Calculated properties

orthorhombic Rb2AgAuF8 (#69) by HSE06 hybrid DFT → theoretical band-gap energy 3.46 eV
orthorhombic CaAlF5 (#20) by r2SCAN meta-GGA → theoretical band-gap energy 8.19 eV